First-principles data

At the DFT (PBE) level, In2PSb [P-4m2] shows a lowest q = 0 optical phonon frequency ν_opt (minus sign if imaginary) of 48.05 cm^-1.

According to PBEsol+D3, BiSbTe3 [R3m] has a lowest q = 0 optical phonon frequency ν_opt (minus sign if imaginary) of 49.13 cm^-1.

According to DFT (PBE), Y2GeHfO7 [Cm] has a lowest q = 0 optical phonon frequency ν_opt (minus sign if imaginary) of 98.16 cm^-1.

According to DFT (PBEsol), ThPt2Si2 [No. 129] ((001) biaxial strain, ε = -3%) has a lowest q = 0 optical phonon frequency ν_opt (minus sign if imaginary) of 66.90 cm^-1.

According to DFT (PBE), wurtzite LiF [P63mc] has a lowest q = 0 optical phonon frequency ν_opt (minus sign if imaginary) of 143.5 cm^-1.

According to SevenNet-l3i5 (machine-learned potential), Ga5P4As [No. 160] has a lowest q = 0 optical phonon frequency ν_opt (minus sign if imaginary) of 48.45 cm^-1.

At the PET-OMAD-S (machine-learned potential) level, Li2ScTaSe4 [No. 10] shows a lowest q = 0 optical phonon frequency ν_opt (minus sign if imaginary) of 75.40 cm^-1.

According to EAM (force field), Fe4PtNi3 [No. 12] has a lowest q = 0 optical phonon frequency ν_opt (minus sign if imaginary) of 89.28 cm^-1.